First-principles data

Sc2O3 [R-3m], on the lattice of V2O3 by PET-OMAD-S (machine-learned potential) -> single-crystal elastic constant C11 73.33 GPa, single-crystal elastic constant C12 2.98 GPa, single-crystal elastic constant C13 -7.81 GPa, single-crystal elastic constant C33 25.72 GPa, single-crystal elastic constant C44 -10.93 GPa
bcc indium by CHGNet 0.3.0 (machine-learned potential) -> single-crystal elastic constant C11 32.12 GPa, single-crystal elastic constant C12 38.43 GPa, single-crystal elastic constant C44 2.22 GPa
La2 Lu1 O6 Y1 [P3m1] by SevenNet-l3i5 (machine-learned potential) -> single-crystal elastic constant C11 192.4 GPa, single-crystal elastic constant C12 136.4 GPa, single-crystal elastic constant C13 78.03 GPa, single-crystal elastic constant C33 140.2 GPa, single-crystal elastic constant C44 56.47 GPa
Cs2 I6 Pd1 [Fm-3m] by PBEsol (remark: doubtful) -> single-crystal elastic constant C11 12.55 GPa, single-crystal elastic constant C12 12.91 GPa, single-crystal elastic constant C44 8.42 GPa, Voigt–Reuss–Hill shear modulus 3.14 GPa